Crystal, Symmetry, Method, Density of states within about 0.4 eV of the Fermi level [states/eV per atom]
Y5Ni2Te, Fmmm, OFR2, 0.968